Computed values

[SevenNet-l3i5 (machine-learned potential)] Cd4HgTe5 (Imm2): volume = 36.5 Å^3/atom